Simulation summary

Compound & Case & Theory & Remark & Result \\
\hline
Be–Tl pair (neutral atoms, isolated) & lowest electronic state found, positive if the Tl end is positive & scalar-relativistic r2SCAN & - & dipole moment at a separation of 0.15 Å -0.10 D; dipole moment at a separation of 0.2 Å -0.22 D; dipole moment at a separation of 0.25 Å -0.44 D; dipole moment at a separation of 0.3 Å -0.67 D; dipole moment at a separation of 0.35 Å -0.69 D; dipole moment at a separation of 0.4 Å -0.61 D \\
cyclo[C(CH3)CH2CH2CH2CH] adsorbed on Sc/Si-terminated ScSi(010) (axes c < a < b) & - & RPBE//rev-vdW-DF2 & the same calculation in rev-vdW-DF2 missed its lab check; the program warned about an electronic state & ΔE_ads (negative for stable adsorption) 0.15 eV; ΔE_form (ref. CH4(g) and H2(g)) 6.12 eV \\
Nb (niobium) & Va_Nb–Co_Nb center, in the lowest form on its migration path & RPBE & the same calculation in PBEsol missed its lab check & defect relaxation volume -16.3 Å^3 \\
zinc blende Al0.75Sc0.25N with La on 2.08% of the cation sites & stress-free, one quasi-random Al35Sc12LaN48 cell & LDA & not checked against measurements & unit-cell parameter a 4.481 Å \\
reactant complex of the gas-phase abstraction Ru(dmpd)2 + H → Ru(CH3C(CH2)CHC(CH2)CH2)(dmpd) + H2 & doublet; dmpd: 2,4-dimethylpentadienyl & ωB97X-D3(BJ) & - & ΔS with respect to the free reactants at 298 K and 1 bar -77.7 J/(mol K); length of the additional Ru-H bond between the two reactants 1.57 Å; bond order (Mayer) of the additional Ru···H bonding interaction between the reactants 0.82; Hirshfeld charge of the first reactant fragment 0.05 e; net unpaired spin population on the atoms from the first reactant 0.99 \\
the gas-phase dissociation Al(tBu)3⁻ → Al(tBu)2⁻ + tBu & - & ωB97M-V//ωB97X-D3(BJ) & not checked against measurements & dissociation energy at 0 K 2.00 eV \\
amorphous InGaZnO4 of low density (5.53 g/cm³) & metal atom (of those within 4 Å) whose 1s level changes most at interstitial H (charge +1) & r²SCAN & such values missed their lab check; a learned potential made the glass; some sites aren't minima in HSE06; some sites include a lasting rearrangement of the glass & average absolute value of e²qQ/h (C_Q) for ⁶⁷Zn at 11 such sites occupied by zinc 27.1 MHz; smallest absolute ⁶⁷Zn NQCC (C_Q) of 11 sites with Zn in that position 10.7 MHz; ⁶⁷Zn C_Q magnitude (max of 11 Zn sites) 55.6 MHz; SD (1σ) of abs(C_Q) for ⁶⁷Zn over 11 Zn sites 12.2 MHz \\
an O vacancy in amorphous In-Zn oxide (In:Zn = 2:1) & - & HSE06 & a learned potential made the glass; not checked against measurements & spread (σ) between samples of the long-range migration energy barrier from the most stable site, charge +2 0.19 eV \\